First-principles data

Calculations on a free-standing slab model of the anatase (I41/amd) TiO₂ (100) surface containing 3 cation layers (bare surfaces) with r2SCAN+rVV10 (remark: this method missed its lab check; it may have no barrier to the lower form; only metastable) yield a Δd_1,2/d_bulk (cation layers counted from the surface, average of both surfaces) of -3.9 %.

Calculations on a slab model of the orthorhombic Pca21 HfO₂ (011) surface (free-standing, 8 cation layers) (biaxially strained by +1.5%, positive and negative faces capped with OH⁻ and H⁺ respectively, 1 of each per 38 Å² cell, polar axis [001]) with r2SCAN+rVV10 (remark: not checked against measurements) yield a percentage change from bulk in the separation of cation layers 1 and 2 (labelled from the positively polarised face) of -23.0 %, a percentage change from bulk in the separation of cation layers 2 and 3 (labelled from the positively polarised face) of 11.5 %, a percentage change from bulk in the separation of cation layers 3 and 4 (labelled from the positively polarised face) of -3.6 %, a percentage change from bulk in the separation of cation layers 4 and 5 (labelled from the positively polarised face) of 3.0 %, a percentage change from bulk in the separation of cation layers 5 and 6 (labelled from the positively polarised face) of -2.9 % and a percentage change from bulk in the separation of cation layers 6 and 7 (labelled from the positively polarised face) of 5.7 %.

Calculations on a free-standing (100) film of 6 cation layers cut from θ (C2/m) Al2O3 (indexed on a 11.8 × 2.9 × 5.6 Å cell, bare) with r2SCAN+rVV10 (remark: this method missed its lab check) yield a Δd_1,2/d_bulk (cation layers counted from the surface, average of both surfaces) of -0.1 %, a Δd_2,3/d_bulk (cation layers counted from the surface, average of both surfaces) of -0.9 % and a Δd_3,4/d_bulk (cation layers counted from the surface, average of both surfaces) of 0.0 %.

Calculations on a free-standing (-111) film of 3 cation layers cut from monoclinic (P21/c) Hf0.5Zr0.5O2 (Hf and Zr in alternate planes, bare) with r2SCAN+rVV10 (remark: this method missed its lab check) yield a Δd_1,2/d_bulk (cation layers counted from the surface, average of both surfaces) of 0.6 %.